| Compound | Symmetry | Case | Method | Remark | Result |
|---|---|---|---|---|---|
| hydroxylated (-111)-oriented monoclinic HfO2 surface with 2.3 × 10¹⁴ terminal and 2.3 × 10¹⁴ bridging OH per cm² | - | band of the bend of OH bonded to two Hf (the 4th highest in wavenumber of 5 such; one mode per cell) at the reacting site before the step O-H* + RuCp2 → O-Ru(C5H5)* + CpH, lateral cell size 1.3 nm² | r2SCAN+rVV10 | such values missed their lab check in r2SCAN+rVV10 | harmonic vibrational frequency 721 cm^-1; harmonic frequency of the deuterated isotopologue (D replacing H) 533 cm^-1 |
| α-cristobalite SiO2(101) with a single-silanol density of 4.9 nm⁻² | - | band of the O-H stretch of weakly hydrogen-bonded OH bonded to Si (the higher in wavenumber of 2 such; 2 modes per cell) at the reacting site before the step O-SiMe3* + AlMe3 → O-AlMe2* + SiMe4 (earlier: SiMe3(NMe2) binds at O-H and loses NMe2 as HNMe2), lateral cell size 1.6 nm² | DFT (PBEsol) | such values missed their lab check in r2SCAN+rVV10 | mean harmonic wavenumber weighted by IR intensity 3574 cm^-1 |
| alpha-Al2O3 | R-3c | Y on Al's site next to interstitial O, charge 0, C1 symmetry, local vibrational mode: the 2nd highest of 2, mainly a stretch of Al-O | PBEsol at r2SCAN's lattice | its lab check passed, but had no case like this; may lie within the host's longitudinal optical band | harmonic frequency 889 cm^-1 |
| monoclinic ZrO2 | - | pair made of a Si-on-Zr substitution and an O self-interstitial, charge -2, at a 3-fold site of O, C1 symmetry, local vibrational mode: the 3rd highest of 3 | RPBE at r2SCAN's lattice | its lab check passed, but had no case like this; may lie within the host's longitudinal optical band | vibrational wavenumber in the harmonic approximation using a cell with 72 sites and a single k point 837 cm^-1 |
| amorphous InGaZnO4 surface model (OH coverage = 6.9 nm⁻²) | - | band of the skeletal bend at C bonded to three C and N (mixed with the rock of CH3 bonded to C; the highest in wavenumber of 3 such; one mode per cell) at the reacting site before the step O-H* + O-SiH2(NHtBu)* → (O)2SiH2* + tBuNH2 (earlier: SiH2(NHtBu)2 binds at O-H and loses NHtBu as tBuNH2), lateral cell size 1.2 nm² | DFT (PBEsol) | such values missed their lab check in r2SCAN+rVV10; one small patch, and a learned potential made the glass | harmonic vibrational frequency 437 cm^-1 |
| clean Ru(0001) surface | - | loss peak (mostly the C-H stretch of CH3 bonded to Ru and Si) in the infrared difference spectrum (after less before, reacting groups only, field normal to the surface, 20 cm-1 line width) of the step SiMe3* → SiMe2* + Me* (earlier: SiMe3(NMe2) dissociates at its bond to NMe2), lateral cell size 1.0 nm² | r2SCAN+rVV10 | such values missed their lab check in r2SCAN+rVV10; the product may have lower forms | harmonic vibrational frequency 3027 cm^-1 |
| cubic Y2O3 | - | pair made of an Al-on-Y substitution and an O vacancy, charge 0, C1 symmetry, further mode above the host's phonon bands: the only one, largest on an O with 3 Y as neighbours | r2SCAN meta-GGA | - | harmonic frequency 636 cm^-1 |
| clean Rh(111) surface | - | band of the up-and-down vibration of H bonded to three Rh (4 modes per cell) at the reacting site after the step SiH3* → SiH2* + H* (earlier: SiH4 dissociates at its bond to H), lateral cell size 1.0 nm² | DFT (PBEsol) | such values missed their lab check in r2SCAN+rVV10; two H had left the Si atom beforehand, which the equation doesn't show; the product may have lower forms | mean harmonic wavenumber weighted by IR intensity 1171 cm^-1 |
| Si(001)-2×1 with all other surface sites capped by H | - | gain peak (mostly the umbrella of CH3 bonded to Si) in the infrared difference spectrum (after less before, reacting groups only, field normal to the surface, 20 cm-1 line width) of the step SiH3CH3(g) → SiH3* + CH3* (at the two atoms of one dimer (bare Si and bare Ge)), lateral cell size 2.4 nm² | r2SCAN+rVV10 | the product may have lower forms | harmonic vibrational frequency 1251 cm^-1 |
| clean AlAs (110) | - | band of the C-C stretch of CH3 bonded to C (the lower in wavenumber of 2 such; one mode per cell) at the reacting site after the step AsH2C(CH3)3(g) → AsHC(CH3)3* + H* (at two bonded surface atoms (bare Al and bare As)), lateral cell size 1.4 nm² | DFT (PBEsol) | the product may have lower forms | harmonic vibrational frequency 813 cm^-1 |
| CuAu-I ordered In0.5Ga0.5As | P-4m2 | pair made of an In vacancy and an interstitial H atom, In and Ga in alternate (001) planes (the real alloy is mostly random), charge -1, Cs symmetry, local vibrational mode: the highest of 3, mainly a stretch of As-H | PBEsol at r2SCAN's lattice | - | vibrational wavenumber in the harmonic approximation using a cell with 64 sites and a single k point 1914 cm^-1 |
| wurtzite AlN | P63mc | interstitial N next to interstitial N, charge -1, C1 symmetry, local vibrational mode: the 3rd highest of 3 found about its light atoms | HSE06 at r2SCAN's lattice | the defect has a further local mode, which wasn't calculated | harmonic frequency 994 cm^-1 |
| hexagonal La2O3 | P-3m1 | Si on La's site next to Sr on La's site, charge 0, C1 but nearly Cs symmetry, local vibrational mode: the 3rd highest of 4, mainly a stretch of O-Si | RPBE at r2SCAN's lattice | its lab check passed, but had no case like this | harmonic frequency 781 cm^-1 |
| β-Si3N4(0001) with 6.0 NH2 and 6.0 NH per nm² | - | band of the bend of SiH bonded to two Cl and N (mixed with the bend of NH bonded to two Si; the higher in wavenumber of 2 such; one mode per cell) at the reacting site after the step N-H* + SiHCl3 → N-SiHCl2* + HCl, 1.5 nm² cell | DFT (PBEsol) | such values missed their lab check in r2SCAN+rVV10; the product may have lower forms | harmonic vibrational frequency 804 cm^-1 |
| bixbyite In2O3 | - | pair made of an Al-on-In substitution and a Si-on-In substitution, charge +1, C1 symmetry, local vibrational mode: the 5th highest of 8 found about its light atoms, mostly of atoms other than the defect's Si and Al | r2SCAN meta-GGA | its lab check passed, but had no case like this; the structure may be metastable in r2SCAN; the defect has a further local mode, which wasn't calculated | harmonic frequency 688 cm^-1; harmonic wavenumber for ²⁸Si → ³⁰Si isotopic substitution at the Si atom of the defect 687 cm^-1; harmonic frequency ω with an O atom 1.84 Å away from the defect's Al labeled as ¹⁸O instead of ¹⁶O 667 cm^-1 |
| clean Mo(110) surface | - | band of the symmetric Mo-Cl stretch of Cl bonded to three Mo (mixed with the symmetric W-Cl stretch of Cl bonded to Mo and W; one mode per cell) at the reacting site before the step WCl4* → WCl3* + Cl* (earlier: WCl5 dissociates at its bond to Cl), lateral cell size 1.1 nm² | rev-vdW-DF2 | such values missed their lab check in r2SCAN+rVV10 | harmonic vibrational frequency 297 cm^-1 |